Calculated properties

crystal  functional  remark  log10 of the per-collision reaction probability at 100 °C in the high-pressure limit  log10 of the per-collision reaction probability at 200 °C in the high-pressure limit  log10 of the per-collision reaction probability at 300 °C in the high-pressure limit  log10 of the per-collision reaction probability at 400 °C in the high-pressure limit
exchange reaction WCl₆(g) + Al(CH₃)₃(g) → W(CH₃)Cl₅(g) + Al(CH₃)₂Cl(g)  transition-state theory with Eckart tunneling on ωB97M-V//ωB97X-D3(BJ)  not checked against measurements  -14.4  -12.5  -11.3  -10.4